DFT results

| Formula | Symmetry | System | Theory | Remark | Result | lab value |
|---|---|---|---|---|---|---|
| CrPt2Ni | I-4m2 | Ag substituting for Ni, 1 in 8 | N12 | - | density of states within about 0.4 eV of the Fermi energy 1.181 states/eV per atom; net spin magnetization integrated over the cell 0.000 μ_B; maximum atom-resolved spin moment 2.275 μ_B | - |
| Th3P4-type U3Sb4 | - | - | DFT (PBEsol) | doubtful: the moment doesn't fit the electron count, so bands are partly filled on this k-mesh | maximum atom-resolved spin moment 1.843 μ_B | ordered moment 2.36 μB (Th3P4 type, for U, U5-6 sites, net moment along [001]) |
| MgYRh | #62 | - | SevenNet-0 (machine-learned potential) | - | lowest optical-branch frequency at the BZ center (negative for an imaginary mode) 55.50 1/cm | - |
| In3NP2 | Imm2 | Si substituting for P, 1 in 10 | hybrid DFT (HSE06) | - | calculated E_LUMO − E_HOMO 0.000 eV | - |
| Fe3Al2Ge | #194 | (10-10) slab, 12.6 Å film | DFT (r2SCAN) | - | surface energy σ 1.79 J/m² | - |
| MgNiO3 | #148 | - | hybrid DFT (HSE06) | - | calculated E_gap 3.21 eV | - |
| In2Al2AsSb3 | #156 | (11-20) slab, 6.6 Å film | MACE-MPA-0 (machine-learned potential) | - | surface energy σ 0.39 J/m² | - |
| LaGaAl | #194 | Ge-on-Ga substitution (GeGa), 1 in 8 | hybrid DFT (HSE06) | - | density of states within about 0.4 eV of the Fermi energy 0.425 states/eV per atom | - |
| RuCo4Cu9 | P-6m2 | - | rVV10 | doubtful: it includes the strain energy of another functional's geometry | formation energy from the elements 0.18 eV per atom | - |
| Cd3ZnS3Te | #8 | (010) slab, 6.2 Å film | DFT (LDA) | - | ionization energy 6.05 eV | - |
| Na5H4F | R-3m | neutral Na interstitial, 30-atom cell, from the pure elements | PBEsol+D3(BJ) | doubtful: it includes the strain energy of another functional's geometry | E_f 2.77 eV | - |
| Hf3Si | #221 | (111) slab, 9.7 Å film | DFT (r2SCAN) | - | surface energy σ 1.72 J/m² | - |